{"formula": "interstitially dissolved P in the subsurface region of TiSi(210) terminated by Si and Ti", "case": "axes b < c < a, 1.0 P atoms/nm², most stable site up to 2.15 Å deep", "xc": "rev-vdW-DF2", "remark": "metastable, as a structure with a displaced host atom lies over 1 eV lower", "P vibrational frequency (lowest of three modes, frozen lattice) [1/cm]": 281, "P local vibrational mode (LVM) frequency, middle of three, host frozen [1/cm]": 362, "highest of the three vibrational frequencies of P (host atoms fixed) [1/cm]": 439}
{"formula": "subsurface interstitial P under the ferromagnetic Ni(100) surface", "case": "1.8 P atoms/nm², most stable site 2.15 to 4.3 Å deep", "xc": "rev-vdW-DF2", "P vibrational frequency (lowest of three modes, frozen lattice) [1/cm]": 411, "P local vibrational mode (LVM) frequency, middle of three, host frozen [1/cm]": 443, "highest of the three vibrational frequencies of P (host atoms fixed) [1/cm]": 454}